Simulation summary

Crystal; Symmetry; System; Theory; Remark; Magnetic moment per atom [μB per atom]; experiment
γ-HMnO2; -; -; PBE+U; -; 0.00; -
Ba2TiRuO6; P4/mmm; -2% biaxial strain in the (001) plane; DFT (r2SCAN); -; 0.20; -
FeCO3 (ferrous carbonate); R-3c; pressure: 5 GPa; DFT (LDA); -; 0.80; -
face-centered cubic cobalt metal; -; -; DFT-PBEsol; -; 1.58; saturation moment per atom = 1.8 μB (fcc)
CrPS4 (chromium phosphorus tetrasulfide); C2/m; -; DFT (LDA); -; 0.50; -
MnHgF4; I4/mcm; -; PBE+U; -; 0.00; -
MnNiAg2; P4/mmm; fixed MnNiZn2 cell; DFT (LDA); -; 0.77; -
Sr2RuTiO6; P4/mmm; -; TPSS; doubtful; 0.07; -
KVW2O9; Cmmm; -; PBE+U; -; 0.00; -
MnFeAuAl; F-43m; -; hybrid DFT (HSE06); -; 1.37; -
Na6MnCl8; Fm-3m; uniaxial [110] strain of -1.5%; DFT-PBEsol; -; 0.33; -
Mo3VTe8; P-6m2; +3% biaxial strain in the (0001) plane, other dimensions held; rev-vdW-DF2; -; 0.07; -
CoSi2; Fm-3m; on the lattice of RuSi2; DFT (r2SCAN); -; 0.00; -
CoF2 (cobalt difluoride); P4_2/mnm; -; rSCAN; -; 0.00; -
SrBaMn2O5; Pmmm; -; DFT-PBEsol; -; 0.78; -
L10 MnPd; P4/mmm; -; rSCAN; -; 0.00; -